Calculations on tetragonal RbCl₂F (space group P4/mmm) with HSE06 yield an energy of formation of -1.4 eV per atom.
Calculations on V3C2 (space group R-3c) with r2SCAN yield an energy of formation of -0.6 eV per atom.
Calculations on monoclinic Sr₂CaCu₃O₆ (space group C2/m) with r2SCAN yield an energy of formation of -1.9 eV per atom.
Calculations on monoclinic Sr₂CdTeO₆ (space group C2/m) with LDA (remark: doubtful: it includes the strain energy of another functional's geometry) yield an energy of formation of -2.3 eV per atom.
With vdW-DF2, we obtain for monoclinic Ir₄Co₈NiPt (space group C2) (remark: doubtful: it includes the strain energy of another functional's geometry) an energy of formation of 0.1 eV per atom.
With PBEsol, we obtain for Hf9Ta2NbO3 (space group P-3m1) an energy of formation of -1.1 eV per atom.
With SevenNet-0 (machine-learned potential), we obtain for hexagonal La₃Rh₂In₃ (space group P6̄2m) an energy of formation of -0.7 eV per atom.
With PBEsol, we obtain for trigonal Ba₂SeH₂ (space group P3̄m1) an energy of formation of -1.1 eV per atom.
With r2SCAN+rVV10, we obtain for cubic Sc₆Ga₂N (space group Fm3̄m) an energy of formation of -0.9 eV per atom.
Calculations on tetragonal CaZnGa₃ (space group I4mm) with r2SCAN+SOC yield an energy of formation of -0.4 eV per atom.
Calculations on orthorhombic RbBaBr₃ (space group Pmmn) with MACE-MPA-0 (machine-learned potential) yield an energy of formation of -2.2 eV per atom.
With SevenNet-l3i5 (machine-learned potential), we obtain for orthorhombic HfCrSi (space group Pnma) an energy of formation of -0.6 eV per atom.
With HSE06, we obtain for monoclinic ordered AgAl₀.₂₅In₀.₇₅Se₂ (space group C2) an energy of formation of -0.6 eV per atom.
Calculations on Sr4Cu4SOSe2F4 (space group I4mm) with AM05 (remark: doubtful: it includes the strain energy of another functional's geometry) yield an energy of formation of -2.1 eV per atom.
With r2SCAN, we obtain for tetragonal Sc₂NiAl₄Ge₂ (space group I4/mmm) an energy of formation of -0.6 eV per atom.
With HSE06, we obtain for orthorhombic ordered Ga₀.₆Al₀.₄P₀.₆Sb₀.₄ (space group Imm2) an energy of formation of -0.4 eV per atom.
Calculations on tetragonal MgSc₃Pd₂ (space group P4/mmm) with SCAN+rVV10 (remark: doubtful: it includes the strain energy of another functional's geometry) yield an energy of formation of -0.7 eV per atom.
Calculations on MgIr2In (space group Fm-3m) with optB88-vdW (remark: doubtful: it includes the strain energy of another functional's geometry) yield an energy of formation of -0.3 eV per atom.
Calculations on CoSe2 (space group P-3m1) with PET-OMat-S (machine-learned potential) (remark: doubtful: it includes the strain energy of another functional's geometry) yield an energy of formation of -0.3 eV per atom. Experimentally, CoSe2 (phase not stated) has a formation enthalpy of -105.5 kJ/mol, or -0.36448 eV/atom (298 K).
Calculations on Zn4SiGeO8 (space group I-4) with SevenNet-0 (machine-learned potential) yield an energy of formation of -1.8 eV per atom.
Calculations on tetragonal Sc₂PdCu₂ (space group I4/mmm) with PBEsol yield an energy of formation of -0.5 eV per atom.
Calculations on monoclinic Co₂Ni₃Al₅ (space group C2/m) with MS2 (remark: doubtful: it includes the strain energy of another functional's geometry) yield an energy of formation of -0.6 eV per atom.
With rMS-RPBEl, we obtain for trigonal PbHgSSe (space group P3m1) (remark: doubtful: it includes the strain energy of another functional's geometry) an energy of formation of -0.3 eV per atom.
With PBEsol, we obtain for RuIrCo3 (space group Imm2) an energy of formation of 0.1 eV per atom.